PBEsol ΔSCF on r²SCAN+rVV10 geometries predicts that a surface In atom (bonded to 4 O, and to Cl of the adsorbate; 1.6 Å below the adsorbate-free surface's top heavy atom) beside reacted HfCl4 (split into Cl3Hf (on In and O) and Cl (on In)) on hydroxylated bixbyite In2O3(111), with 3.4 bridging OH per nm² (coverage 0.56 per nm²) (remark: its lab check passed, but had no case like this; its calibration, in a metal, may not carry over; other products may be lower) has an In 3d5/2 binding energy (referenced to the vacuum level of the adsorbate-free surface, calibrated to one measured line) of 448.68 eV.

ωB97M-V/SMD//B3LYP-D4 gives the cleavage of the Mo–O bond by H$_{3}$PO$_{4}$ in water for the MoO$_{2}$(OH)-OMoO$_{2}$OH cluster model of MoO$_{3}$ (2 further explicit waters, etchant at 1 mol/L, a path on which the metal first binds the new group) (remark: this method missed its lab check; includes the metal's uptake of water; the metal may hold too few waters; forms with a further bridge, which can be much lower, were left out) an electronic energy of the pre-reaction complex with respect to the separated reactants of -76.8 kJ/mol, an electronic energy of TS1 (Mo–O bond formation and H transfer) relative to the separated reactants of -44.9 kJ/mol, a ΔE$_{elec}$(separated reactants → IM1, bond unbroken, new metal-bound group other than H2O) of -90.7 kJ/mol, a TS2 electronic energy (H transfer, vs. free reactants) of -56.4 kJ/mol, an E$_{el}$(INT2) − E$_{el}$(separated reactants) with the bond intact and a new non-H2O ligand on the metal of -66.3 kJ/mol and a third-step (Mo–O bond scission) transition-state electronic energy relative to the reactants at infinite separation of -38.4 kJ/mol.

r²SCAN + T-matrix gives zinc incorporated on the aluminum sublattice (ZnAl) in alpha-aluminum(III) oxide in R$\bar{3}$c (charge -1) (remark: not checked against measurements; the defect's scattering is probably a little low; a charged defect's resonance can depend on the cell's size) a frequency of the lowest phonon-scattering resonance, sharp or broad, determined from scattering phase shifts of 4.6 THz.

RPBE ΔSCF on r²SCAN+rVV10 geometries gives an N atom (bonded to 2 C and W) of intact adsorbed W(NtBu)2(NMe2)2 on clean (0001) surface of ruthenium (coverage 0.63 per nm²) (remark: not checked against measurements; partly dissociated, with a bond stretched by over 18%; at best metastable, as a reacted form is lower) a core-level N 1s binding-energy shift (relative to N bonded to 2 C and W in gaseous W(NtBu)2(NMe2)2, after adding the adsorbate-free surface's work function) of -0.29 eV.

spin-polarized r²SCAN+rVV10 on geometries relaxed without spin gives a (001)-oriented SrNbO$_{3}$/P4mm-PbTiO$_{3}$/SrNbO$_{3}$ heterostructure with NbO$_{2}$-terminated electrodes under short-circuit boundary conditions (17 cation planes thick, ending in PbO, cubic perovskite SrNbO3 strained to fit the film, started as one domain, polarity named as it started) (remark: the same calculation in HSE06 missed its lab check; the film split into two opposed domains, so its polarization and field are only means; the relaxation didn't fully converge; sensitive to the k-mesh; sensitive to spin; carriers spilled into the film in r2SCAN+rVV10, so barriers and fields reflect a pinned band edge, not the interface; rough, as the potential in the film isn't linear) an electron SBH at the interface on the tail side of the polarization vector of -0.56 eV, an n-type Schottky barrier with polarisation pointing towards the interface of -0.68 eV, a hole Schottky barrier height with polarization pointing away from the interface of 2.43 eV and a Φ$_{p}$ (P pointing toward the interface) of 2.55 eV.

DLPNO-CCSD(T)/CBS//B3LYP-D4 plus ωB97M-V/SMD solvation with no outer waters and a literature proton hydration energy predicts that [Hg(NO$_{3}$)(H$_{2}$O)$_{5}$]⁺(aq) ⇌ [Hg(NO$_{3}$)(OH)(H$_{2}$O)$_{2}$](aq) + 2 H$_{2}$O + H⁺(aq) (ligand, in any protonation state: nitrate) (remark: the same calculation in ωB97M-V/SMD missed its lab check; the method's mean absolute error on like measurements is 4.4 log units) has a pKa (25 °C) of -5.3.

DD-PBE0 gives H interstitial in amorphous SnO$_{2}$ (remark: a learned potential made the glass; not checked against measurements; some of its traps are shallow in r2SCAN, and may ionise in a larger cell) a standard deviation across sites of the energy of a hydroxyl next to two trapped electrons relative to the hydride in charge state -1 of 0.48 eV.

DD-PBE0 on HSE06 geometries gives the manganese–sulfur complex (MnGa–SN) in wurtzite gallium mononitride in P6$_{3}$mc (charge 0, spin 5/2, about Cs symmetry, nucleus: Ga with 4 N at 1.91 to 1.96 Å, 3.02 Å from the atom with the most spin, mean of 2 alike) (remark: the isotropic part lacks core polarization) an A$_{iso}$(⁶⁹Ga) of 6.90 MHz and an axial hyperfine coupling constant b of ⁶⁹Ga (with A∥ = a + 2b) of 0.61 MHz.

DFT-PBEsol predicts that in-plane S diffusion at the Rh(111)/TiN(111) coincidence interface (Ti-terminated TiN) (matched at 16:13 surface cells, rotated by 13.9°, TiN strained by -0.4% and -0.4%) (remark: the same calculation in r2SCAN missed its lab check; an idealized interface; may depend on the cell's width) has an activation energy Q for diffusion parallel to [$\bar{1}$01], incl. any defect formation of 2.86 eV, an activation energy Q for diffusion parallel to [1$\bar{2}$1], incl. any defect formation of 2.86 eV, a change in diffusion activation energy from bulk to boundary (direction of lowest activation energy) of 0.36 eV and a difference between grain-boundary and bulk activation energies plus segregation energy (lowest-barrier direction) of -0.50 eV.

DFT (r2SCAN) predicts that Si (Fd-3m) with Mg on 1.56% of the Si sites (7.7×10²⁰ cm⁻³) (periodic array of neutral dopants, at the undoped r2SCAN lattice, no spin-orbit coupling) (remark: not checked against measurements; its carriers are neither clearly free nor bound; the valence band edge is ill-defined) has a computed centre of gravity of the minority-spin impurity band in the band gap above the top of the valence band of 0.32 eV, a computed minority-spin in-gap impurity band minimum (energy above the VBM) of 0.18 eV, a computed energy from the top of the valence band to the top of the minority-spin impurity band within the bandgap of 0.50 eV, an in-gap impurity band (IB) occupancy for minority spin of 7 %, a Mg contribution to the minority-spin impurity band in the band gap of 6 % and a contribution of the atoms neighboring Mg to the minority-spin in-gap impurity band of 35 %.

harmonic transition-state theory on RPBE//rev-vdW-DF2 gives C$_{2}$H$_{2}$(ads) → CHC(ads) + H(ads) over Si-precovered (14.4 per nm²) Ru/Si-terminated RuSi(110) of the CsCl type (0.97 nm² cell) (remark: an adsorbed state may be short-lived; the surface itself rearranges; the barrier may be too high, as the path starts above the reactants' lowest state; the barrier may be too low, as DFT didn't follow the whole path) a base-10 logarithm of the per-site reverse rate constant in s⁻¹ at 300 °C and unit coverages of 4.1.

r²SCAN ΔSCF on HSE06 geometries predicts that a Si atom (bonded to 4 O at 1.57 to 1.88 Å; 1.7 Å from the defect's centre; 3.8 Å into the amorphous SiO2 from the interface) at an O vacancy (charge +2; 4.6 Å into the amorphous SiO2 from the interface) in a stack of amorphous SiO$_{2}$ with a monoclinic HfO$_{2}$(001) overlayer (remark: atoms' shifts narrowly missed their lab check; one small model of the interface; the frozen core made Si's shifts 12% too large in test molecules; not converged with the cell's size) has a Si 2p XPS peak shift toward higher binding energy from the average position inside the amorphous SiO$_{2}$ before the defect is introduced of 2.18 eV.